{"formula": "amorphous InGaZnO4", "case": "O atom (bonded to 2 In and 2 Zn; 3.82 Å from the defect) at an O vacancy holding one H (charge -1; as H on metal; the missing O was bonded to 1 In, 1 Ga and 2 Zn; nearest metals Ga at 2.0 Å, In at 2.1 Å, Zn at 2.3 Å, Zn at 2.4 Å and In at 3.6 Å)", "xc": "HSE06 on r2SCAN geometries", "remark": "such values missed their lab check; a learned potential made the glass; it may ionize in a larger cell; metals trap two of the electrons, and in HSE06 such forms are almost never as stable as charge +1", "C_Q (e²qQ/h) of ¹⁷O [MHz]": 2.06}